Formula, Symmetry, Method, Remark, Energy relative to the composition-weighted average of Li₂S and Li₂Se in their Fm3̄m forms [meV/atom]
ordered Li₂Se₀.₅S₀.₅, "P4/mmm, No. 123", r2SCAN+rVV10, doubtful: it includes the strain energy of another functional's geometry, 6.600